First-principles data

VNi5 in C2/m by PET-OMat-S (machine-learned potential) => ΔH_f -0.17 eV atom⁻¹
hexagonal-diamond Ge in P63/mmc, no. 194, -3% uniaxial strain parallel to [1-100] by B3LYP => calculated minimum direct energy gap 0.810 eV
Ge2Sn4Se5Te in P3m1, no. 156 by SevenNet-l3i5 (machine-learned potential) => wavenumber of the lowest-lying optical phonon at the Brillouin zone centre (negative if imaginary) 24.23 cm-1
ZnPtBa in P63/mmc, no. 194 by r2SCAN+D3(BJ) => volume per atom 25.5 Å³ per atom
La2MgO4 in Imma, no. 74 by DFT-HSE06 (remark: doubtful) => harmonic mean of the directional hole effective masses 1.522 m0
Zn4AgInLa6 in I4/mmm, no. 139, +1.2% uniaxial strain parallel to [001] by HSE12 => volume per atom 28.1 Å³ per atom
Al3GaN3Sb in P3m1, no. 156 by r2SCAN+rVV10 => wavenumber of the lowest-lying optical phonon at the Brillouin zone centre (negative if imaginary) 37.96 cm-1
RhFeBaP2 in I-4m2, no. 119 by DFT-PBEsol => C33 126.8 GPa, C44 46.12 GPa, Voigt-Reuss-Hill Poisson ratio ν_VRH 0.252, speed of sound (longitudinal, polycrystalline) 5.238 km s⁻¹, transverse acoustic velocity v_T in polycrystalline form 3.018 km s⁻¹, elastic Debye temperature θ_D 378.6 K
AlCs2Br5 in P4/mmm, no. 123 by DFT-r2SCAN => average electron effective mass 0.53 m0
TiMo2RuN2 in Imm2 by MS-PBEl => calculated bandgap 0.00 eV
ZnK2GeCl6 in R3, no. 146 by DFT-PBEsol => calculated bandgap 3.43 eV
HgCs2ClBr3 in Immm, no. 71, (100) plane strained biaxially by +1% by DD-r2SCANH => calculated minimum direct energy gap 4.322 eV
AuPt2Y2 in Immm, no. 71 by PET-OMat-S (machine-learned potential) (remark: without LO-TO splitting) => highest-frequency Γ mode without LO–TO splitting 184 cm-1
AlZn in R-3m, no. 166 by DFT-r2SCAN => bulk resistivity × MFP, c direction 6.298 10⁻¹⁶ Ω m²
AlGa3N3As in Pm, no. 6 by r2SCAN-L => calculated bandgap 0.00 eV
AlPS3Se in P1, no. 1, (001) plane strained biaxially by +0.8% by MS-PBEl => strain energy per atom 0.165 meV atom⁻¹, mean in-plane normal stress in the tension-positive convention 0.181 GPa
Ti2Ge in I4/mcm, no. 140 by DFT-r2SCAN => ρ(300 K) 28.3 μΩ-cm
Mn3FeB2 in Fmm2, no. 42, (001) plane strained biaxially by +2%, remaining dimensions unchanged by DFT-r2SCAN => nearest-neighbor distance averaged over all atoms 2.131 angstrom, minimum first-shell distance around Mn 2.168 angstrom, longest Mn bond length in the first coordination shell 2.723 angstrom
Sr2SBr2 in R-3m, no. 166 by PET-OMAD-S+D3(BJ) (machine-learned potential) => volume per atom 30.1 Å³ per atom
VB2 in R-3m, no. 166, +1.6% uniaxial strain parallel to [0001] by SevenNet-0 (machine-learned potential) => wavenumber of the lowest-lying optical phonon at the Brillouin zone centre (negative if imaginary) 166.8 cm-1
MgCa3O4 in Cmmm, no. 65, -0.8% uniaxial strain parallel to [001] by DFT-PBEsol => wavenumber of the lowest-lying optical phonon at the Brillouin zone centre (negative if imaginary) 153.1 cm-1, average ε_∞ 3.799, long-wavelength refractive index n_∞ averaged over polarisation directions 1.949
CaCdAsH in P63mc by DFT-PBEsol => volume per atom 19.5 Å³ per atom
K2NaIrH6 in Fm-3m, +0.8% biaxial strain in the (110) plane by DSH => calculated minimum direct energy gap 5.894 eV
Tl2MgSiSe4 in I-42m, no. 121, (001) plane strained biaxially by +1% by CAM-B3LYP => calculated minimum direct energy gap 3.594 eV